Calculations on the Cs2PbF2Cl2(100) surface [#139] (12.2 Å thick) with r2SCAN+SOC yield a valence band maximum below the vacuum level of 5.19 eV.